First-principles data

Crystal & System & Functional & In-As WBO (bond to leaving group) & IAO net charge q(In) of the central atom [e] & Intrinsic atomic orbital (IAO) charge of the departing arsenic [e] \\
\hline
the first transition state in the aqueous cleavage of the In-As bond of In(OH)2(H2O)-AsH2 (a cluster model of InAs) by OH⁻ & 6 further explicit waters, etchant at 1 mol/L, hydrolysis; at this point: In-As breaks & ωB97M-V/SMD//B3LYP-D4 & 0.19 & 1.49 & -0.63 \\